Calculated properties

ordered Sn₀.₂Si₀.₈ in Cm, neutral point defect Siᵢ, 30-atom cell, Sn-rich; r²SCAN; defect formation enthalpy ΔHf 3.2 eV
AuCo₄Zr in F4̄3m, neutral point defect V_Zr, 24-atom cell, from the pure elements; r²SCAN; defect formation enthalpy ΔHf 3.7 eV
Al₃AsSb₂ in P6₃mc, neutral point defect V_Al (next to 3 As and 1 Sb), 48-atom cell, from the pure elements; r²SCAN; defect formation enthalpy ΔHf 3.5 eV
IrV₇ in I4/mmm, neutral point defect Ir_V (site 1 of 3), 32-atom cell, V-rich; r²SCAN; defect formation enthalpy ΔHf 1.2 eV
Cs₃SO₄F in P4̄3m, neutral point defect V_O, 36-atom cell, from the pure elements; r2SCAN+rVV10 (remark: doubtful: it includes the strain energy of another functional's geometry); defect formation enthalpy ΔHf 3.4 eV
PtZr₃N in Cmcm, neutral point defect V_Zr (14-fold site), 30-atom cell, from the pure elements; PET-MAD-S 1.6 (machine-learned potential); defect formation enthalpy ΔHf 3.6 eV
HfZrSn2S8 in C2/m, neutral Hf interstitial, 24-atom cell, from the pure elements; r²SCAN (remark: doubtful: a label or description may not fit the structure that was computed); defect formation enthalpy ΔHf -3.7 eV
Ba3Ir4Ge16 in Fmmm, neutral Ge vacancy (site 1 of 4), 46-atom cell, from the pure elements; optPBE-vdW (remark: doubtful: it includes the strain energy of another functional's geometry); defect formation enthalpy ΔHf 0.5 eV
Pt₂WGe₃ in Pmc2₁, neutral point defect Pt_Ge (next to 2 Pt and 4 W), 24-atom cell, from the pure elements; SevenNet-0 (machine-learned potential) (remark: doubtful: it relaxed to a cell whose proportions differ from the given one's by over 8%); defect formation enthalpy ΔHf -0.1 eV
Hf2FeIr2CuGa2 in P-4m2, neutral Fe vacancy, 32-atom cell, from the pure elements; r2SCAN+rVV10 (remark: doubtful: it includes the strain energy of another functional's geometry); defect formation enthalpy ΔHf -0.3 eV
Au₂PtY in I4̄m2, neutral point defect Pt_Au (site 1 of 2), 36-atom cell, from the pure elements; SOGGA (remark: doubtful: it includes the strain energy of another functional's geometry); defect formation enthalpy ΔHf -0.4 eV
TlKS in P2₁/m, neutral point defect K_Tl, 36-atom cell, from the pure elements; PBEsol; defect formation enthalpy ΔHf -0.9 eV
Ta3NbW2Ru2 in Pmm2, neutral Ru vacancy, 32-atom cell, from the pure elements; PET-OMat-S (machine-learned potential); defect formation enthalpy ΔHf 2.5 eV
Ti2MoAl in P4/mmm, neutral Ti vacancy, 32-atom cell, from the pure elements; HSE06 (remark: doubtful: it includes the strain energy of another functional's geometry); defect formation enthalpy ΔHf 4.0 eV
NiCo₆Fe₂Y₃ in C2/m, neutral point defect Y_Co, 36-atom cell, from the pure elements; r2SCAN+rVV10 (remark: doubtful: it includes the strain energy of another functional's geometry); defect formation enthalpy ΔHf 2.2 eV
AuSnBi in F-43m, neutral Bi-on-Au antisite, 24-atom cell, from the pure elements; r²SCAN (remark: doubtful); defect formation enthalpy ΔHf 1.1 eV